Simulation summary

DFT-PBEsol gives CaCu3B (P4mm, no. 99) a mean atomic volume of 13.6 Å3/atom.
DFT (r2SCAN) predicts that K2AuAgS2 (C2/m, no. 12) has a mean atomic volume of 30.8 Å3/atom.
GFN1-xTB (tight binding) predicts that MoSSe (Cm) (+2.25% biaxial strain in the (100) plane) (remark: doubtful: it relaxed to a cell whose proportions differ from the given one's by over 8%) has a mean atomic volume of 19.6 Å3/atom.
PET-OMat-S (machine-learned potential) gives Nb4Au (Fmmm, no. 69) a mean atomic volume of 18.1 Å3/atom.
PET-OMat-S (machine-learned potential) predicts that Al3NPAs (Imm2, no. 44) (-1% axial strain in the [010] direction) has a mean atomic volume of 17.4 Å3/atom.
hybrid DFT (HSE06) predicts that MgIn2SnAs4 (I-42m, no. 121) has a mean atomic volume of 28.1 Å3/atom.
rigid-ion Morse (force field) predicts that GeTiO4 (Cmmm) has a mean atomic volume of 9.9 Å3/atom.
DFT (LDA) gives double perovskite Sr2AlTaO6 (Fm-3m, no. 225) (+2.4% axial strain in the [001] direction) a mean atomic volume of 11.5 Å3/atom.